DFT results

crystal  space group  system  functional  result
NpNi₂K₂Se₄  No. 12  -  r2SCAN  calculated energy gap for the semiconducting spin direction 2.01 eV
BiAgBaTe₃  No. 11  -  r2SCAN shifted to the HSE06 gap with spin–orbit coupling  calculated excess of the optical onset over the energy gap 0.42 eV; direct absorption onset at α = 10 μm⁻¹ 1.52 eV; absorption coefficient at 589 nm from direct transitions 25 per μm; ideal solar cell efficiency η (thickness L = 0.5 μm, direct absorption) 15.8 %
Rb2NiBr4Cl2  I4/mmm  -  r2SCAN+U+rVV10  worst-axis ρ_0λ 397 ×10⁻¹⁶ Ω m²; transport spin polarisation 63 %
Ac6WO12  R-3  -  r2SCAN shifted to the HSE06 gap  refractive index at 589 nm (E ⊥ c) 2.07; refractive index along the c axis at 589 nm 2.03
MnAgCl₄  No. 15  -  r2SCAN+U+rVV10  energy above hull (E_hull) 38 meV atom⁻¹; crystal density 3.69 g/cc
Al₄Ag₂Ba₃  No. 12  -  r2SCAN  N(E_F) 0.65 per eV per atom
Hg₂AgTlCl₆  No. 15  -  r2SCAN+rVV10  energy above hull (E_hull) 29 meV atom⁻¹; cohesive energy (E_coh) 2.36 eV per atom; crystal density 5.68 g/cc; SOC-corrected formation energy -0.848 eV per atom
Ag₃RhCa₂  No. 166  -  r2SCAN  E_form -0.3 eV per atom
Y2Pd2O5  P42/m  -  r2SCAN shifted to the HSE06 gap  long-wavelength index of refraction 2.40; high-frequency dielectric constant 5.76; refractive index at 589 nm 2.52; long-wavelength birefringence 0.193; birefringence value (Δn) at λ = 589 nm 0.252; Abbe number (ν_d) 14
YPt3Cu2  P6/mmm  -  r2SCAN  interband ε_2 at 0.5 eV 34; interband ε_2 at 0.75 eV 42; interband ε_2 at 1 eV 47; interband ε_2 at 1.25 eV 36; interband ε_2 at 1.5 eV 29; interband ε_2 at 2 eV 25
CaZn3Sb3  P63/m  -  r2SCAN+rVV10  400–700 nm absorption cross section per volume of a sphere in water in the small-particle limit 8.1 μm²/μm³; 700–1350 nm absorption cross section per volume of a sphere in water in the small-particle limit 7.7 μm²/μm³
In₂Cu₂PdNiHf₂  No. 115  -  r2SCAN  bandgap calculated with spin–orbit coupling (SOC) 0.00 eV
V₂EuO₆  No. 12  -  r2SCAN  C46 22.8 GPa
CoBi₃O₆  No. 36  -  r2SCAN+U  effective mass of electrons 6.70 m_e
PdCdCl₄  No. 14  -  r2SCAN with spin–orbit coupling  SOC-corrected r2SCAN band gap 1.06 eV
CuMn₂Sr₂As₂O₂  No. 119  -  r2SCAN  N(E_F) 0.14 per eV per atom
Y3PtAl3  C2/m  -  r2SCAN  G 36.3 GPa; Young's modulus 94.1 GPa; Poisson's ratio 0.30; crystal density 5.56 g/cc; bulk modulus 77.2 GPa; universal elastic anisotropy index 0.69
CeLi₂S₃  No. 15  -  HSE06  calculated minimum direct band gap 2.20 eV; bandgap calculated with spin–orbit coupling (SOC) 1.93 eV; calculated SOC-corrected minimum direct gap 2.07 eV
synchysite CaCeC₂O₆F  -  -  r2SCAN+U  average net Bader charge per Ca atom 1.67 e; average net Bader charge per Ce atom 2.34 e; average net Bader charge per C atom 2.38 e; average net Bader charge per O atom -1.33 e; average net Bader charge per F atom -0.79 e
RuPt2Al3  P4/mmm  99Ru Mössbauer spectrum  r2SCAN  isomer shift (IS) at the Ru site relative to Ru metal -0.48 mm/s; Mössbauer quadrupole coupling of ruthenium 0.07 mm/s; zz component of the Ru electric-field-gradient tensor in its principal axis system 0.95 ×10²¹ V/m²; EFG asymmetry parameter η at the Ru site 0.00
C₈H₇BrO₂  No. 4  -  r2SCAN+rVV10  E_form -0.2 eV per atom
Ho₄Sb₃  No. 220  -  r2SCAN+rVV10  optical dielectric constant (real part, 633 nm) 2.5; imaginary dielectric function ε_2(633 nm) 12
MgRh2Ga3  Cmmm  -  r2SCAN  bare plasma frequency ω_pl 5.85 eV; root-mean-square Fermi velocity 8.88 ×10⁵ m/s; electrical resistivity times electron MFP 13.6 ×10⁻¹⁶ Ω m²; smallest principal plasma frequency 5.33 eV; Drude plasma energy (maximum over directions) 6.68 eV; electrical resistivity times electron mean free path (ρ·λ) for transport along the best axis 11.8 ×10⁻¹⁶ Ω m²
C₁₂H₁₃BrO₂  No. 5  -  r2SCAN+rVV10 shifted to the HSE06 gap  long-wavelength index of refraction 1.72; high-frequency dielectric constant 2.97; refractive index at 589 nm 1.76; long-wavelength birefringence 0.224; birefringence value (Δn) at λ = 589 nm 0.249; Abbe number (ν_d) 31